non-polar Pbcn phase of HfO2 with 12.5% of the cations replaced by Ti, zero stress, one Hf28Ti4O64 special quasirandom structure (SQS); r²SCAN+rVV10; mean Bader charge on Ti atoms 2.38 e; mean Bader charge on Hf atoms 2.74 e; mean Bader charge on O atoms -1.35 e
wurtzite AlN co-doped with Zn (25% of cation sites) and Ti (25% of cation sites), zero pressure, one Al24Zn12Ti12N48 SQS, single-domain state; r²SCAN+rVV10; clamped-ion piezoelectric coefficient e33 -0.84 C/m²; internal-strain contribution to the piezoelectric constant e33 2.43 C/m²; clamped-ion C33 399 GPa
SrHgSn (P63mc), r2SCAN structure; r²SCAN + Boltzmann transport with a constant relaxation time (remark: this method missed its lab check on Hall coefficients for a constant mean free path; its Fermi surface is small, so slight doping could change this greatly); ordinary low-field Hall coefficient R_H for B ∥ a at 295 K (negative for electrons) -17.9 ×10⁻¹⁰ m³/C; normal Hall coefficient at 295 K in a weak magnetic field parallel to c (negative for n-type conduction) -228 ×10⁻¹⁰ m³/C; ordinary Hall coefficient R_0 in the weak-field limit at 295 K, averaged over directions (negative for electron-like carriers) -87.8 ×10⁻¹⁰ m³/C
gaseous InH3(OH2), name: aquatrihydridoindium; binary-encounter-Bethe (BEB) theory on Hartree-Fock orbitals with an ωB97M-V threshold (remark: not checked against measurements); electron-impact ionization rate constant (Maxwellian EEDF, T_e = 2 eV) 3.2e-16 m³/s; electron-impact ionization rate constant (Maxwellian EEDF, T_e = 3 eV) 2.3e-15 m³/s; electron-impact ionization rate constant (Maxwellian EEDF, T_e = 5 eV) 1.3e-14 m³/s; electron-impact ionization rate constant (Maxwellian EEDF, T_e = 10 eV) 6e-14 m³/s
B2 NiAl (Pm-3m), Sb on Ni's site; PBEsol (remark: not checked against measurements); hydrostatic strain-induced shift in formation energy at ΔV/V = -1.5% 263 meV; hydrostatic strain-induced shift in formation energy at ΔV/V = +1.5% -256 meV; formation energy relative to the unstrained crystal at -2% biaxial strain in the (001) plane 232 meV; formation energy relative to the unstrained crystal at +2% biaxial strain in the (001) plane -258 meV; strain-induced shift in formation energy, uniaxial stress along [100], ε = -1% 33 meV; strain-induced shift in formation energy, uniaxial stress along [100], ε = +1% -38 meV
O vacancy with 2 N replacing 2 neighboring O near the a-SiO2/a-InGaZnO4 interface (model 2), 0.4 angstroms inside the SiO2 (amorphous) from interface 1; TASK (remark: one site in one model; a nearby site is lower; a lower state of another sort isn't counted; includes a wider rearrangement of the stack; the same calculation in HSE06 missed its lab check); trap energy E_T − E_V for the +1/0 transition, with respect to the a-InGaZnO4 valence band 0.21 eV
bare InAs(110), reaction HfCl4 → HfCl3* + Cl* (dissociative adsorption), 1.57 nm² cell; r²SCAN+rVV10; Bader charge on the reacting In atom in the transition state 1.02 e; Bader charge on the reacting As atom in the transition state -1.05 e; Bader charge on the reacting Hf atom in the transition state 2.25 e; Bader charge on the reacting Cl atom in the transition state -0.66 e
gaseous Mo(EtCp)(NO)⁻, quartet, anion of: (ethylcyclopentadienyl)(nitrosyl)molybdenum; ωB97X-D3(BJ); zero-point vibrational energy 4.004 eV